formula; case; functional; remark; energy of the crystal that it was cut from relative to the bulk wurtzite (P63mc) phase [meV per cation]
free-standing rock-salt (Fm-3m) GaN(110) slab with 5 cation layers; bare surfaces; HSE06 on r2SCAN+rVV10 geometries; not checked against measurements; 967.8